Simulation summary

According to RPBE on r2SCAN+rVV10 geometries, one Co atom on free-standing monolayer h-BN with a six-atom hole (one ring) whose 6 rim atoms each carry one H (remark: not checked against measurements; assumes that the spin changes freely) has a ΔE‡ for passage through the sheet, relative to the landing site of 0.12 eV.
At the DD-PBE0 on HSE06 geometries level, carbon at an interstitial site in corundum (Al2O3) (charge +1, spin 1/2, about C1 symmetry, nucleus: Al with 5 O at 1.80 to 2.06 Å and 1 C at 1.86 Å, 1.86 Å from the atom with the most spin) (remark: this charge is never the stable one; the isotropic part lacks core polarization) shows an isotropic ²⁷Al HFCC of -25.8 MHz and a ²⁷Al anisotropic hyperfine constant b (A∥ = a + 2b) of 2.95 MHz.